First-principles data

Compound & Space group & Case & Theory & Remark & Result \\
\hline
wurtzite AlN & P63mc & Hf on Al's site next to interstitial N, charge +1, spin 1/2, about C1 symmetry, nucleus: Hf with 6 N at 2.02 to 2.68 Å, part of the defect, 2.05 Å from the atom with the most spin & PBEsol on HSE06 geometries & - & net unpaired spin inside the atomic Voronoi polyhedron -0.005 electrons \\
H$_2$O on unterminated 4H-SiC(11$\bar{2}$0) & - & coverage 0.93 per nm², reacted: split into OH (on Si) and H (on C), 1 O-H bond opened & r²SCAN+rVV10 & - & non-local van der Waals contribution to the adsorption energy -0.12 eV \\
reaction Ru(cymene)(tmm)* → Ru(cyclo[C(C(CH3)2)CHCHC(CH3)CHCH])(tmm)* + H* on Ru(0001) precovered with 10.1 H per nm² & - & 1.59 nm² cell, cymene: p-cymene, tmm: trimethylenemethane & rev-vdW-DF2 & the search may have missed a lower arrangement of the layer & breaking C-H bond distance at the TS 1.45 Å; TS imaginary mode frequency with a frozen slab (absolute value) 789 cm^-1; Q$_{ads}$^TS (Bader, net) -0.12 e; zero-point energy correction to the forward activation energy -0.13 eV \\
an O vacancy with added H near the interface of amorphous SiO2 on monolayer MoS2 & - & 1.8 Å into the amorphous SiO2 from interface 1 & r²SCAN+rVV10 & one site in one model; one charge is only metastable; the passivant doesn't stay bonded at the defect; includes a wider rearrangement of the stack; the same calculation in HSE06 missed its lab check & (+2/+1) charge transition level above the VBM of monolayer MoS$_2$ -2.30 eV \\
amorphous HfO$_2$/amorphous InGaZn$_4$O$_7$ heterostructure & - & Hf atom (bonded to 7 O at 2.01 to 2.71 Å; 2.7 Å from the defect's centre; 3.9 Å into the amorphous HfO2 from the interface) at interstitial H (charge +1; 1.8 Å into the amorphous HfO2 from the interface) in a stack & PBEsol ΔSCF on HSE06 geometries & atoms' shifts narrowly missed their lab check; one small model of the interface; the frozen core made Hf's shifts 21% too large in test molecules & Hf 4f CLS vs. the same atom with the defect absent 0.48 eV; initial-state term of ΔE$_B$(Hf 4f) relative to the same atom in the defect-free model 0.50 eV; Hf 4f chemical shift due to final-state effects, relative to the same atom in the defect-free system -0.02 eV \\
the gas-phase protolysis RuOF4 + HCOOH → RuO(HCOO)F3 + HF & - & - & r²SCAN-D4//ωB97X-D3(BJ) (ωB97X-V for some structures) & the same calculation in ωB97M-V missed its lab check on activation energies; the saddle lies below the separated products & activation enthalpy at 298 K relative to the separated reactants on the singlet surface -28.7 kJ mol⁻¹ \\
bare m-HfO$_2$(001) surface & - & N atom (bonded to 2 C and Hf, and to Hf of the surface; N-C 1.47 Å, N-Hf 2.29 Å, N-surface Hf 2.22 Å) of intact adsorbed HfCp(NMe2)3, coverage 0.95 per nm² & PBEsol ΔSCF on r²SCAN+rVV10 geometries & its lab check passed, but had no case like this; the surface is metastable, as it has a lower form; partly dissociated, with a bond stretched by over 18%; a bond of the surface opens & N 1s core ionization energy (relative to the vacuum level of the surface with no adsorbate, calibrated using one experimental peak) 403.40 eV \\
antipolar orthorhombic (Pbca) HfO2 with Sr on 3.12% of the cation sites, compensating vacancies on 1.56% of the O sites and uncompensated vacancies on 1.56% of the O sites & - & stress-free, one quasi-random Hf31SrO62 cell & r²SCAN+rVV10 & - & crystal volume per cation-sublattice site 33.16 Å3 \\
acetic acid adsorbed on α-cristobalite SiO2(101) with 4.9 Si-H per nm² & - & coverage 0.61 per nm², reacted: C2H5O2 (with H from the surface, on Si) & rev-vdW-DF2//r²SCAN+rVV10 & not checked against measurements; other products may be lower & adsorption energy with surface reaction, referenced to the gas-phase molecule (exothermic negative) -1.30 eV \\
wurtzite GaN & - & complex formed by N-site S and Ga-site Mn, charge +1, Cs symmetry & RPBE at r²SCAN's lattice & - & ⟨d(S–Ga)⟩ over 3 Ga neighbors of the defect S 2.247 Å \\
clean (111)B surface of GaAs with 2×2 reconstruction & - & reaction P2(g) → P2* (adsorption of a growth species), 1.66 nm² cell & HSE06-D3(BJ)//r²SCAN+rVV10 & not checked against measurements; a bond of the slab itself opens & adsorption energy (negative values indicate binding) -1.34 eV \\
W(110)/a-HfO$_2$/W(110) MIM structure with 6.2 added oxygen atoms per nm² & - & O atom (bonded to 1 Al at 1.82 Å, 1 Hf at 2.05 Å and 1 W at 2.12 Å; bonded to the added Al; 1.3 Å outside the electrode's outer plane) at Al on W's site (in the electrode's outer plane) in a stack & LAK ΔSCF on r²SCAN geometries & atoms' shifts narrowly missed their lab check; one small model of the interface; the stack has a lower, rebuilt form; the oxide's binding energies are probably too high & O 1s BE (vs. E$_F$, calibrated to one measured line) 530.46 eV \\
gaseous InH(OiPr) & - & name: hydrido(isopropoxo)indium & binary-encounter-Bethe (BEB) theory on G0W0 levels//ωB97X-D3(BJ) & this method missed its lab check & maximum total electron ionization cross section σ$_{max}$ 15.7 Å² \\
the aqueous cleavage of the Si-Si bond of SiF3-Si(SiH3)(GeH3)2 (a cluster model of SiGe) by HF & - & 3 further explicit waters, etchant at 1 mol/L, associative path & PBE0-D3(BJ)/SMD//B3LYP-D4 & this method missed its lab check; the change with temperature is unreliable; B3LYP-D4 and ωB97M-V disagree, so the saddle may be misplaced; a lower path may exist & per-bond log10 TST rate (rate in s⁻¹) for 1 M etchant at T = 80 °C -1.3 \\
gaseous MoH(CO)2 & - & name: dicarbonylhydridomolybdenum & binary-encounter-Bethe (BEB) theory on G0W0 levels//ωB97X-D3(BJ) & not checked against measurements & total ionisation cross section σ$_{ion}$ for 8 eV electrons 0.0337 Å²; total ionisation cross section σ$_{ion}$ for 10 eV electrons 0.805 Å²; total ionisation cross section σ$_{ion}$ for 12 eV electrons 1.79 Å²; total ionisation cross section σ$_{ion}$ for 15 eV electrons 3.26 Å²; total ionisation cross section σ$_{ion}$ for 20 eV electrons 6.13 Å²; total ionisation cross section σ$_{ion}$ for 30 eV electrons 9.92 Å² \\
Si2N2O & Cmc21 & B on Si's site next to P on Si's site, in its lowest form at each charge & r²SCAN & not checked against measurements & Ω$_{rel}$ at q = 0 -7.5 Å3; biaxial strain coefficient of the formation energy, (001) plane, tensile strain positive, charge state q = 0 21 meV/%; strain derivative of the defect formation energy under uniaxial tension along [100], charge state 0 -62 meV/% \\
a-InGaZnO (In:Ga:Zn = 3:2:1) & - & O atom (bonded to 3 In; 2.60 Å from the defect) at interstitial H (charge +1; as a hydroxyl; nearest metals Zn at 2.3 Å, In at 2.4 Å, In at 2.6 Å, In at 2.7 Å and In at 3.5 Å) & r²SCAN & such values missed their lab check; a learned potential made the glass & nuclear quadrupole coupling constant C_Q of ¹⁷O 6.12 MHz; EFG asymmetry parameter η 0.45 \\
a-InGaZnO (In:Ga:Zn = 5:1:6) & - & In atom (bonded to 5 O; to 6 O without the defect; 3.39 Å from the defect) at interstitial H (charge +1; as a hydroxyl; nearest metals In at 2.6 Å, Zn at 2.7 Å, In at 2.8 Å, In at 2.8 Å and Ga at 2.9 Å) & LAK on r²SCAN geometries & such values missed their lab check, which had only other elements; a learned potential made the glass & ¹¹⁵In quadrupolar coupling constant C_Q 213 MHz \\
hexagonal BN & - & B-site C, net spin 0 μB at charge +1 and 1 μB at charge 0 & HSE & such values missed their lab check & reorganization energy in charge state +1, from the optimized geometry of charge state 0 0.58 eV; S (q = +1, from the q = 0 geometry) 5.1; ħω_eff, charge state q = +1, along the +1/0 configuration coordinate 104 meV; reorganization energy in charge state 0, from the optimized geometry of charge state +1 0.43 eV; S (q = 0, from the q = +1 geometry) 4.2; ħω_eff, charge state q = 0, along the +1/0 configuration coordinate 88 meV \\
amorphous gallium zinc oxide with an atomic Ga:Zn ratio of 5:1 & - & Ga atom (neighbours O at 1.81, 1.84 and 1.86 Å; nearest metal Ga at 2.84 Å; 1.74 Å from the defect) with the most spin in its sphere at an O vacancy with one H 2.3 Å away (charge 0; as H on metal; the missing O was bonded to 3 Ga; the metals nearest to the vacant site are Ga at 1.6 Å, Ga at 1.7 Å, Ga at 1.9 Å, Zn at 3.2 Å and Ga at 3.3 Å) & LAK on r²SCAN geometries & a learned potential made the glass; this form is never the stable one in HSE06 & s-projected atomic spin population (PAW sphere) 0.087 electrons; p spin population ρ$_p$ inside the atom's PAW sphere 0.096 electrons; local d spin magnetization in the PAW sphere 0.009 electrons \\
Al on In's site near the interface of amorphous HfO2 on amorphous In3GaZn2O8 & - & 0.6 Å into the amorphous In3GaZn2O8 from interface 2, at a site bonded to 6 O & HSE & one site in one model; shallow levels aren't counted & only stable charge state within the gap of amorphous In$_3$GaZn$_2$O$_8$ 0.00 e \\
zinc-blende GaP & - & interstitial Zn atom, in the lowest form on its migration path & GGA-PBEsol & a rival form or path lies close; not checked against measurements & Ω$_{rel}$ at q = 0 15.6 Å3 \\
C & Fd-3m & S on C's site next to S on C's site, charge +1, C2h symmetry & r²SCAN & - & ⟨d(S–C)⟩ over 3 neighbours of the defect's second S atom 1.704 Å; mean S–C distance (one S of the defect pair to 3 C neighbours) 1.705 Å; total spin moment m$_{spin}$ 1 μB \\
coherent, periodic (001) multilayer of perovskite-phase BaTiO$_3$ and BaSnO$_3$ & - & 1 and 1 cation planes in turn, stress-free, space group Amm2 & r²SCAN+rVV10 & not checked against measurements & mean distance between barium and its coordinating neighbours 2.875 Å; shortest Ba bond length 2.813 Å; Ba-site ECoN 11.9; maximum displacement d$_{max}$ of Ba from its ideal site 0.08 Å; mean distance between titanium and its coordinating neighbours 1.931 Å; shortest Ti bond length 1.854 Å \\